We ran r2SCAN on the (10-11) Zr4Zn3 surface [#191] and found that its WF is 3.55 eV.